DFT results

Q: What does r2SCAN+rVV10 give for the reaction O-H* + AlMe3 → O-AlMe2* + CH4 (first ligand exchange) on α-cristobalite SiO2(101) with 2.4 OSiMe3 and 2.4 OH per nm² (1.63 nm² cell) (remark: this method missed its lab check on barriers)?
A: The activation barrier (from the adsorbed state) is 0.49 eV, the transition-state energy (relative to the separated reactants) is -0.50 eV and the reverse barrier (from the adsorbed products) is 1.52 eV.